Calculated properties

r²SCAN gives Au at the Σ5 (210)[001] symmetric tilt grain boundary in fcc Cu (one solute atom per 0.86 nm²) (remark: this method missed its lab check) a solute binding energy at the most stable site relative to a substitutional site in bulk Cu, negative if bound of -0.61 eV.